| Compound | Space group | Case | Method | Surface formation energy [J/m^2] |
|---|---|---|---|---|
| MgHg3Te4 | P-43m | (100) surface, ending in half a plane of Hg over 2 Te | r²SCAN+rVV10 | 0.2 |